DFT results

We ran a collision-limit estimate on ωB97M(2)//PBE0-D3(BJ) on the gas-phase reaction Mg(dmp)2 → Mg(dmp) + dmp (dmp: 3-dimethylaminopropyl) (remark: not checked against measurements) and found that its log10 of an upper bound on the high-pressure rate constant in s⁻¹ (200 °C) is -14.2, its log10 of an upper bound on the high-pressure rate constant in s⁻¹ (300 °C) is -8.0 and its log10 of an upper bound on the high-pressure rate constant in s⁻¹ (400 °C) is -3.6.

We ran a collision-limit estimate on ωB97M-V//PBE0-D3(BJ) on the gas-phase reaction BH3(OMe2) → BH3 + Me2O (remark: not checked against measurements) and found that its log10 of an upper bound on the high-pressure rate constant in s⁻¹ (200 °C) is 8.6, its log10 of an upper bound on the high-pressure rate constant in s⁻¹ (300 °C) is 10.1 and its log10 of an upper bound on the high-pressure rate constant in s⁻¹ (400 °C) is 11.1.

When the gas-phase reaction MoCl4(OiPr) → MoCl4 + OiPr is calculated with a collision-limit estimate on ωB97M-V//PBE0-D3(BJ) (remark: not checked against measurements; unsure, as CCSD(T) disagrees), the log10 of an upper bound on the high-pressure rate constant in s⁻¹ (200 °C) is -6.0, the log10 of an upper bound on the high-pressure rate constant in s⁻¹ (300 °C) is -1.7 and the log10 of an upper bound on the high-pressure rate constant in s⁻¹ (400 °C) is 1.4.

We ran a collision-limit estimate on CCSD(T)//PBE0-D3(BJ) on the gas-phase reaction Ba(allyl)2 → Ba(allyl) + allyl (remark: not checked against measurements; the program warned about an electronic state) and found that its log10 of an upper bound on the high-pressure rate constant in s⁻¹ (200 °C) is -6.9, its log10 of an upper bound on the high-pressure rate constant in s⁻¹ (300 °C) is -2.4 and its log10 of an upper bound on the high-pressure rate constant in s⁻¹ (400 °C) is 0.7.

When the gas-phase reaction [LiBr]2 → 2 LiBr is calculated with a collision-limit estimate on r²SCAN-D4//PBE0-D3(BJ) (remark: not checked against measurements), the log10 of an upper bound on the high-pressure rate constant in s⁻¹ (200 °C) is -5.4, the log10 of an upper bound on the high-pressure rate constant in s⁻¹ (300 °C) is -1.6 and the log10 of an upper bound on the high-pressure rate constant in s⁻¹ (400 °C) is 1.0.

We ran a collision-limit estimate on CCSD(T)//PBE0-D3(BJ) on the gas-phase reaction GaF3 → GaF2 + F (remark: not checked against measurements) and found that its log10 of an upper bound on the high-pressure rate constant in s⁻¹ (200 °C) is -38.4, its log10 of an upper bound on the high-pressure rate constant in s⁻¹ (300 °C) is -28.6 and its log10 of an upper bound on the high-pressure rate constant in s⁻¹ (400 °C) is -21.8.

We ran a collision-limit estimate on r²SCAN-D4//PBE0-D3(BJ) on the gas-phase reaction NbCl → Nb + Cl (remark: not checked against measurements; spin-orbit coupling is treated only roughly) and found that its log10 of an upper bound on the high-pressure rate constant in s⁻¹ (200 °C) is -33.3, its log10 of an upper bound on the high-pressure rate constant in s⁻¹ (300 °C) is -24.9 and its log10 of an upper bound on the high-pressure rate constant in s⁻¹ (400 °C) is -19.0.

We ran a collision-limit estimate on ωB97M(2)//PBE0-D3(BJ) on the gas-phase reaction Ru(Me-amd)2(CO)2 → Ru(Me-amd)2(CO) + CO (Me-amd: N,N'-dimethylacetamidinato) (remark: not checked against measurements) and found that its log10 of an upper bound on the high-pressure rate constant in s⁻¹ (200 °C) is -1.4, its log10 of an upper bound on the high-pressure rate constant in s⁻¹ (300 °C) is 2.1 and its log10 of an upper bound on the high-pressure rate constant in s⁻¹ (400 °C) is 4.5.

When the gas-phase reaction GeCl3(OCH2CF3) → GeCl3 + OCH2CF3 is calculated with a collision-limit estimate on r²SCAN-D4//PBE0-D3(BJ) (remark: not checked against measurements), the log10 of an upper bound on the high-pressure rate constant in s⁻¹ (200 °C) is -16.0, the log10 of an upper bound on the high-pressure rate constant in s⁻¹ (300 °C) is -9.7 and the log10 of an upper bound on the high-pressure rate constant in s⁻¹ (400 °C) is -5.2.

We ran a collision-limit estimate on ωB97M-V//PBE0-D3(BJ) on the gas-phase reaction SiF3(OSiMe3) → SiF3 + OSiMe3 (remark: not checked against measurements) and found that its log10 of an upper bound on the high-pressure rate constant in s⁻¹ (200 °C) is -48.3, its log10 of an upper bound on the high-pressure rate constant in s⁻¹ (300 °C) is -36.5 and its log10 of an upper bound on the high-pressure rate constant in s⁻¹ (400 °C) is -28.2.

When the gas-phase reaction YCl3(OH2) → YCl3 + H2O is calculated with a collision-limit estimate on ωB97M(2)//PBE0-D3(BJ) (remark: not checked against measurements), the log10 of an upper bound on the high-pressure rate constant in s⁻¹ (200 °C) is 3.5, the log10 of an upper bound on the high-pressure rate constant in s⁻¹ (300 °C) is 5.7 and the log10 of an upper bound on the high-pressure rate constant in s⁻¹ (400 °C) is 7.3.

When the gas-phase reaction SBr2 → SBr + Br is calculated with a collision-limit estimate on CCSD(T)//PBE0-D3(BJ) (remark: not checked against measurements), the log10 of an upper bound on the high-pressure rate constant in s⁻¹ (200 °C) is -5.9, the log10 of an upper bound on the high-pressure rate constant in s⁻¹ (300 °C) is -2.1 and the log10 of an upper bound on the high-pressure rate constant in s⁻¹ (400 °C) is 0.6.